harmonic transition-state theory on RPBE//rev-vdW-DF2 gives the reaction Mo((CH3)3CN)2(N(CH3)2)2* → Mo((CH3)3CN)2(N(CH3)2)* + N(CH3)2* on Mo(110) precovered with 4.6 NH per nm² (cell cross-section 1.75 nm^2) (remark: may be too fast, as any rise to the separated fragments isn't counted; the reactant is unbound in this method, so this means little) a lg(k_fwd/s⁻¹) at 200 °C of 10.0, a lg(k_fwd/s⁻¹) at 300 °C of 10.6 and a lg(k_fwd/s⁻¹) at 400 °C of 11.0.